DFT results

| Formula | Symmetry | Method | Remark | Result |
|---|---|---|---|---|
| (311) copper aluminate spinel surface | - | r2SCAN meta-GGA | - | r²SCAN adsorption energy E_ads of molecularly adsorbed H2 -0.23 eV |
| Y3AlN2 | P63/mmc | r2SCAN meta-GGA | - | net magnetization 0.00 μB/atom |
| EuIn3Zn | I4mm, tetragonal | r²SCAN+rVV10 | - | D_calc 7.58 g cm⁻³; formation energy with respect to competing phases 6 meV per atom; crystal binding energy relative to isolated atoms 2.83 eV per atom; D(EF) 0.34 per eV per atom |
| Pd4Sc3 | R-3, rhombohedral | r2SCAN meta-GGA | - | net magnetization 0.00 μB/atom |
| BCuHg2Se4 | I-4, tetragonal | r2SCAN meta-GGA | - | heat of formation -0.21 eV per atom |
| Zr5Ti7O24 | Pc | r²SCAN+rVV10 | - | net magnetization 0.00 μB/atom |
| B8C31Cu8N32Rh | P1, triclinic | r2SCAN meta-GGA | - | bulk modulus K 55 GPa |
| (001) BaKNbS4 surface | Pnma, orthorhombic | band alignment in G0W0 (on r²SCAN's bands) | about 0.5 eV more on a face of like energy | IP (G0W0, most stable surface) 5.89 eV; depth of the G0W0 quasiparticle conduction band edge below the vacuum level 2.30 eV |